Calculated properties

SrCaZnSbAs (Cmc2_1); r2SCAN+rVV10; abs(C_Q) for Ca 1.41 MHz; highest pure quadrupole resonance frequency of calcium 0.292 MHz; V_zz at the Zn nucleus 2.67 ×10²¹ V/m²; zinc electric field gradient (EFG) asymmetry parameter 0.52; abs(C_Q) for Zn 7.87 MHz; highest pure quadrupole resonance frequency of zinc 2.25 MHz
MgNi9In2 (R-3m); r2SCAN; abs(C_Q) for In 85.1 MHz; highest pure quadrupole resonance frequency of indium 14.2 MHz